Simulation summary

[PET-OMat-S (machine-learned potential)] CsLiAu2S2 (space group C2/m, No. 12) (remark: doubtful: the cell and its end members may not have kept one structure): ΔE_mix vs. P-3m1 CsLi3S2 and P-3m1 CsAu3S2 = -82.09 meV atom⁻¹
[DFT-LDA] CsLi2AuS2 (space group C2/m, No. 12) (remark: doubtful: it includes the strain energy of another functional's geometry): ΔE_mix vs. P-3m1 CsLi3S2 and P-3m1 CsAu3S2 = -73.80 meV atom⁻¹